| compound | system | theory | remark | result |
|---|---|---|---|---|
| clean Cu(111) | reaction [C4H10O3P]* + Ru(dmbd)(CO)3 → [C4H10O3P]Ru(dmbd)(CO)2* + CO (Ru(dmbd)(CO)3 = tricarbonyl(2,3-dimethylbutadiene)ruthenium) at a full inhibitor layer of butylphosphonic acid (bound by BuPO3H2 → PC4H10O3* + ½ H2; 5.4 per nm²), less one molecule per cell,, 1.48 nm² cell, gas at 10 Pa | transition-state theory on r2SCAN+rVV10 | not checked against measurements; from a constrained structure, not a true saddle; the final products' energy is unknown; the reference layer relaxed to a lower form; with estimated vibrations | log10 of the net rate per site in s⁻¹, ignoring competing reactions (150 °C) -40.4; log10 of the net rate per site in s⁻¹, ignoring competing reactions (250 °C) -33.4; log10 of the net rate per site in s⁻¹, ignoring competing reactions (350 °C) -28.6 |
| amorphous SiO2 with 4.1 OH per square nanometre, following O-H* + MoOCl4 → O-MoOCl3* + HCl | reaction MoOCl3* + H2 → MoHCl3(OH)*, 1.45 nm² cell, gas at 10 Pa | transition-state theory on optB88-vdW//r2SCAN+rVV10 | not checked against measurements; one patch of a glass that a learned potential made; the product can fall back, so it assumes a further step that takes 1 s; the slab has a lower form; with estimated vibrations | log10 of the net rate per site in s⁻¹, ignoring competing reactions (150 °C) -25.6; log10 of the net rate per site in s⁻¹, ignoring competing reactions (250 °C) -22.9; log10 of the net rate per site in s⁻¹, ignoring competing reactions (350 °C) -21.1; log10 of the net rate per site in s⁻¹, ignoring competing reactions (450 °C) -19.7 |
| amorphous Si3N4 with 4.3 NH2 and 4.3 NH per nm² | reaction Mo(CO)6 → MoC6O6(NH2)* (in which the surface's Si-N bond parts, with what it took from the surface in brackets) at a full inhibitor layer of butyltrihydroxysilane (bound by Si(nBu)(OH)3 + NH2* → SiC4H11O3* + NH3; 3.4 per nm²), less one molecule per cell,, 1.16 nm² cell, gas at 10 Pa | transition-state theory on r2SCAN+rVV10 | not checked against measurements; its edge-sharing tetrahedra may be unusually reactive; one patch of a glass that a learned potential made; the product can fall back, so it assumes a further step that takes 1 s; the reference layer relaxed to a lower form; the slab has a lower form; with estimated vibrations | log10 of the net rate per site in s⁻¹, ignoring competing reactions (150 °C) -17.1; log10 of the net rate per site in s⁻¹, ignoring competing reactions (250 °C) -16.0; log10 of the net rate per site in s⁻¹, ignoring competing reactions (350 °C) -15.6 |
| clean W(110) | reaction C4H12NSi* + H2O → C4H13NSi + OH* at a full inhibitor layer of bis(dimethylamino)dimethylsilane (bound by SiMe2(NMe2)2 → SiC4H12N* + C2H6N*; 1.3 per nm²), 1.48 nm² cell, gas at 10 Pa | transition-state theory on rev-vdW-DF2//r2SCAN+rVV10 | r2SCAN+rVV10 missed its lab check on layers' densities and losses; the adsorbed product is no minimum; the loss may only thin the layer; the products lie above the transition state; with estimated vibrations | log10 of the net rate per site in s⁻¹, ignoring competing reactions (150 °C) -12.1; log10 of the net rate per site in s⁻¹, ignoring competing reactions (250 °C) -5.9; log10 of the net rate per site in s⁻¹, ignoring competing reactions (350 °C) -1.9; log10 of the net rate per site in s⁻¹, ignoring competing reactions (450 °C) 0.0 |
| clean Ru(0001) | reaction AlMe3 → C3H8Al* + H* (by C-H scission; AlMe3 = trimethylaluminium) at a full inhibitor layer of bis(dimethylamino)dimethylsilane (bound by SiMe2(NMe2)2 → SiC6H17N2* + ½ H2; 1.9 per nm²), 1.57 nm² cell, gas at 10 Pa | transition-state theory on optB88-vdW//r2SCAN+rVV10 | not checked against measurements; an unconfirmed saddle; assumes that the H is carried off; other bonds change too; the inhibitors move aside, over an unknown barrier; with estimated vibrations | log10 of the net rate per site in s⁻¹, ignoring competing reactions (150 °C) 3.4; log10 of the net rate per site in s⁻¹, ignoring competing reactions (250 °C) 2.6; log10 of the net rate per site in s⁻¹, ignoring competing reactions (350 °C) 2.0 |
| OH-terminated amorphous Al2O3 (7.2 OH nm⁻²) | reaction C5H9O2* + H2 → tBuCOOH + H* at a full inhibitor layer of pivalic acid (bound by tBuCOOH + OH* → C5H9O2* + H2O; 3.6 per nm²), 1.11 nm² cell, gas at 10 Pa | transition-state theory on rev-vdW-DF2//r2SCAN+rVV10 | r2SCAN+rVV10 missed its lab check on layers' densities and losses; a higher saddle may lie on the way; one patch of a glass that a learned potential made; the loss may only thin the layer; the slab has a lower form | log10 of the net rate per site in s⁻¹, ignoring competing reactions (150 °C) -16.8; log10 of the net rate per site in s⁻¹, ignoring competing reactions (250 °C) -12.0; log10 of the net rate per site in s⁻¹, ignoring competing reactions (350 °C) -9.2; log10 of the net rate per site in s⁻¹, ignoring competing reactions (450 °C) -7.5 |
| NH-covered TiN(111) with one group on every site that the next nitrogen layer would occupy | reaction N-H* + MoO2Cl2 → N-MoO2Cl* + HCl, 0.93 nm² cell, gas at 10 Pa | transition-state theory on optB88-vdW//r2SCAN+rVV10 | r2SCAN+rVV10 missed its lab check on sticking probabilities; crowded by its periodic images; the adsorbed molecule is an ion | log10 of the net rate per site in s⁻¹, ignoring competing reactions (150 °C) -2.6; log10 of the net rate per site in s⁻¹, ignoring competing reactions (250 °C) -2.1; log10 of the net rate per site in s⁻¹, ignoring competing reactions (350 °C) -1.8; log10 of the net rate per site in s⁻¹, ignoring competing reactions (450 °C) -1.6 |
| clean Co(0001) | reaction C6H17N2Si* + H2 → SiMe2(NMe2)2 + H* at a full inhibitor layer of bis(dimethylamino)dimethylsilane (bound by SiMe2(NMe2)2 → SiC6H17N2* + ½ H2; 0.7 per nm²), 1.47 nm² cell, gas at 10 Pa | transition-state theory on r2SCAN+rVV10 | this method missed its lab check on layers' densities and losses; a higher saddle may lie on the way; includes a rearrangement of the surface | log10 of the net rate per site in s⁻¹, ignoring competing reactions (150 °C) 1.4; log10 of the net rate per site in s⁻¹, ignoring competing reactions (250 °C) 2.2; log10 of the net rate per site in s⁻¹, ignoring competing reactions (350 °C) 2.7; log10 of the net rate per site in s⁻¹, ignoring competing reactions (450 °C) 3.1 |
| clean Mo(110) | reaction C2H5S* + H2 → EtSH + H* at a full inhibitor layer of ethanethiol (bound by EtSH → C2H5S* + ½ H2; 5.9 per nm²), 1.54 nm² cell, gas at 10 Pa | transition-state theory on rev-vdW-DF2//r2SCAN+rVV10 | r2SCAN+rVV10 missed its lab check on layers' densities and losses; a higher saddle may lie on the way; an unconfirmed saddle; the loss may only thin the layer; with estimated vibrations | log10 of the net rate per site in s⁻¹, ignoring competing reactions (150 °C) -10.2; log10 of the net rate per site in s⁻¹, ignoring competing reactions (250 °C) -6.9; log10 of the net rate per site in s⁻¹, ignoring competing reactions (350 °C) -4.8; log10 of the net rate per site in s⁻¹, ignoring competing reactions (450 °C) -3.5 |
| OH-terminated amorphous HfO2 (6.7 OH nm⁻²) | reaction O-H* + Hf(NMe2)4 → O-Hf(NMe2)3* + HNMe2 (Hf(NMe2)4 = tetrakis(dimethylamido)hafnium) at a full inhibitor layer of hexafluoroacetylacetone (enol) (bound by Hhfac + OH* → C5HO2F6* + H2O; 2.5 per nm²), 1.19 nm² cell, gas at 10 Pa | transition-state theory on r2SCAN+rVV10 | not checked against measurements; a surface atom is drawn up, over an unknown barrier; an unconfirmed saddle; one patch of a glass that a learned potential made; with estimated vibrations | log10 of the net rate per site in s⁻¹, ignoring competing reactions (150 °C) -23.0; log10 of the net rate per site in s⁻¹, ignoring competing reactions (250 °C) -19.7; log10 of the net rate per site in s⁻¹, ignoring competing reactions (350 °C) -17.3 |
| OH-terminated amorphous TiO2 (4.1 OH nm⁻²) | reaction O-H* + MoCl5 → O-MoCl4* + HCl at a full inhibitor layer of acetylacetone (enol) (bound by Hacac + OH* → C5H7O2* + H2O; 2.0 per nm²), less one molecule per cell,, 1.46 nm² cell, gas at 10 Pa | transition-state theory on optB88-vdW//r2SCAN+rVV10 | not checked against measurements; one patch of a glass that a learned potential made; with estimated vibrations | log10 of the net rate per site in s⁻¹, ignoring competing reactions (250 °C) 4.1; log10 of the net rate per site in s⁻¹, ignoring competing reactions (400 °C) 4.1; log10 of the net rate per site in s⁻¹, ignoring competing reactions (550 °C) 4.0 |
| clean Pt(111) | reaction Ru(tmm)(CO)3 → C7H5O3Ru* + H* (by C-H scission; Ru(tmm)(CO)3 = tricarbonyl(trimethylenemethane)ruthenium) at a full inhibitor layer of ethanol (bound by EtOH → C2H5O* + ½ H2; 4.2 per nm²), 1.67 nm² cell, gas at 10 Pa | transition-state theory on r2SCAN+rVV10 | not checked against measurements; assumes that the H is carried off; the reference layer relaxed to a lower form; with estimated vibrations | log10 of the net rate per site in s⁻¹, ignoring competing reactions (150 °C) -17.0; log10 of the net rate per site in s⁻¹, ignoring competing reactions (250 °C) -14.2; log10 of the net rate per site in s⁻¹, ignoring competing reactions (350 °C) -12.2 |